DFT results

HSE06 run on Sc2Co3Al [P63/mmc], (10-10) surface, 13.0 Å film (remark: doubtful: it includes the strain energy of another functional's geometry) finished: E_surf = -0.16 J m-2
PBEsol run on beryllium cadmium zinc telluride (BeCdZnTe3) [P3m1], (11-20) facet, film thickness 4.3 Å finished: E_surf = 0.24 J m-2
SOGGA run on Ba-Ni-Ga compound BaNi3Ga2 [P-1], (100) facet, film thickness 8.2 Å (remark: doubtful: it includes the strain energy of another functional's geometry) finished: E_surf = 1.28 J m-2
r²SCAN+rVV10 run on scandium aluminum oxide (ScAlO3) [P2_1/m], (010) facet, film thickness 8.1 Å finished: E_surf = 1.83 J m-2